Computed values

Task: estimate the EAM (force field) result for tetragonal CoFe2Ni [P4/mmm].
Answer: G_VRH 45.84 GPa, polycrystalline Young's modulus (Hill) 124.1 GPa, elastic stiffness c11 154.7 GPa, elastic stiffness c12 136.0 GPa, elastic stiffness c13 129.5 GPa and elastic stiffness c33 168.5 GPa

Q: What does PBEsol give for trigonal In2N3Y [P-3m1]?
A: The average volume per atom is 13 Å³ per atom.